Simulation summary

AuInTe2 in P-6m2, at 1 GPa / MACE-MPA-0 (machine-learned potential) / volume 36 Å³ per atom
TaTi3Si4 in Pm / PET-MAD-S 1.6 (machine-learned potential) / lowest optical phonon at the zone centre (negative if imaginary) 136.4 cm⁻¹
N₂TiW in P6̄m2, P6̄m2 ordered phase, 25% dissimilar pairs / PET-MAD-S 1.6 (machine-learned potential) / volume 10 Å³ per atom
MoTe₄W, atomically thin sheet, ε_biax = -2% in plane / PBE0@PBE / calculated smallest direct gap 2.377 eV